Calculated properties

* Ga3AlAs4 (space group P-4m2), +2% biaxial strain in the (001) plane, other dimensions held: GFN1-xTB (tight binding) strain energy 6.651 meV/atom, mean in-plane stress (negative in compression) 2.242 GPa